{"compound": "t-Hf0.5Zr0.5O2 (101) slab in vacuum (P42/nmc, 6 cation layers)", "system": "3.6 × 3.6 × 5.2 Å indexing cell, Hf,Zr alternating planes, bare, 1 Ba_Hf with 1 V_O per 45 Å² cell, surface-cation-layer dopants", "method": "r2SCAN on r2SCAN+rVV10 geometries", "remark": "not checked against measurements; the doped film is only metastable", "Ba solution energy with rock-salt BaO as the Ba source and monoclinic HfO2 as the sink [eV per Ba]": -1.914, "change in vacuum-level offset upon doping (face nearer the dopants minus far face) [eV]": -1.23}